Mg2Al2S5 (space group P-3m1), Si on Al's site by r2SCAN+rVV10 with HSE06 band edges => FWHM at 300 K of the luminescence from hole capture by a centre of charge -1 0.58 eV